TiN(111) having a complete layer of O at the next N positions with H on one O in three, as against amorphous SiO2 with 4.1 OH/nm², initial uptake of tricarbonyl(trimethylenemethane)ruthenium with no inhibitor, under 10 Pa of precursor / transition-state theory on optB88-vdW//r²SCAN+rVV10 (no better than guessing on published processes) (remark: r2SCAN+rVV10 missed its lab check on sticking probabilities; first steps on ideal surfaces, not a film's selectivity; one patch of a glass that a learned potential made; the reference surface relaxed to a lower form; the slab has a lower form; this approach missed its lab check on selectivity; uptake on oxidised TiN may be too low) / log10 of the uptake rate on oxidised TiN over that on SiO2 at 150 °C -8.0